| Formula | Symmetry | Case | Theory | Remark | Mean electron effective mass [m_e] |
|---|---|---|---|---|---|
| La₂Zr₂O₇ pyrochlore | - | biaxial ε_∥ = -2%, (001) plane | HSE06 hybrid DFT | - | 0.85 |
| α-cristobalite GeO2 | P41212 | - | r2SCAN-L | - | 0.45 |
| RbGeCl₃ | Amm2, no. 38 | - | r2SCAN meta-GGA | - | 0.22 |
| C₆F₄S₄ | P2₁/c, no. 14 | - | DFT-LDA | - | 1.59 |
| BeP2 | P21/c | +1% biaxial strain in the (010) plane, other dimensions held | r2SCAN meta-GGA | doubtful | 0.49 |
| TiCoP | F-43m, no. 216 | - | SCAN | - | 2.58 |
| Y₂ZnPtO₆ | C2/m, no. 12 | - | HSE06 hybrid DFT | doubtful | 1.65 |
| demicheleite-(Cl) (BiSCl) | Pnma, no. 62 | - | DFT-LDA | - | 0.67 |
| LiScO₂ | R-3m, no. 166 | - | PBEsol+U | - | 0.57 |
| LaHI₂ | R3m, no. 160 | - | rVV10 | doubtful | 1.61 |
| C₁₂H₁₆CdN₂S₈ | C2/m, no. 12 | - | rVV10 | - | 1.53 |
| SrNa₂SiTe₄ | I222, no. 23 | - | DFT (PBEsol) | - | 0.36 |
| Sr₆TeS₄Se | C2/m, no. 12 | 1 GPa | HSE06 hybrid DFT | doubtful | 0.39 |
| Cu₂TiSe₂Te | Imm2, no. 44 | biaxial ε_∥ = -3%, (001) plane | SCAN+rVV10 | - | 0.96 |
| Pb₄H₈N₂S₂ | C2/c, no. 15 | - | r2SCAN+rVV10+SOC | - | 0.67 |
| Ca2GaO3Br | P4/nmm | at 9 GPa | r2SCAN meta-GGA | - | 0.60 |